First-principles data

Task: estimate the r2SCAN+U+rVV10 result for MnSbF₈ (P1̄).
Answer: ΔHf -2.53 eV per atom

Q: What does r2SCAN+U+rVV10 give for KMn₄O₈ (C2/m)?
A: The ΔHf is -1.91 eV per atom.

Q: What does GGA-PBE give for CuGaF₆ (P2₁/c)?
A: The ΔHf is -1.96 eV per atom.

Q: What does r²SCAN give for U₂TiO₆ (P2/c)?
A: The ΔHf is -3.54 eV per atom.

Q: What does r2SCAN+rVV10 give for RbMnCrTe₃ (P3m1)?
A: The ΔHf is -0.70 eV per atom.

Q: What does r2SCAN+D4 give for SiH₂F₂ (Fmm2)?
A: The ΔHf is -1.68 eV per atom.

Q: What does r²SCAN give for ScRhBi (Pnma)?
A: The ΔHf is -0.65 eV per atom.

Task: estimate the r²SCAN result for ScRh₆As₄ (P6̄m2).
Answer: ΔHf -0.70 eV per atom